When trigonal Pt$_2$TeSe$_6$ [P$\bar{3}$1m, No. 162] is calculated with optB88-vdW (remark: doubtful: it relaxed to a cell whose proportions differ from the given one's by over 8%), the arithmetic mean of the Voigt and Reuss shear moduli is 16.86 GPa, the Young's modulus (Voigt–Reuss–Hill average) is 43.19 GPa, the elastic stiffness coefficient c$_{11}$ is 104.6 GPa, the elastic stiffness coefficient c$_{12}$ is 36.71 GPa, the elastic stiffness coefficient c$_{13}$ is 27.38 GPa and the elastic stiffness coefficient c$_{33}$ is 20.88 GPa.
We ran DFT-PBEsol on CdSnAsSb [Cc] and found that its volume is 31.0 Å^3/atom.
We ran vdW-DF-cx on NaS [Cmce] (+0.75% shear strain between [100] and [010]) and found that its conduction-band effective mass is 0.63 m_e.
We ran DFT (r2SCAN) on Bi2AlS4Cl [C2/m] and found that its polycrystalline transverse sound velocity is 1.972 km/s and its elastic-constant Debye temperature T$_D$ is 227.0 K.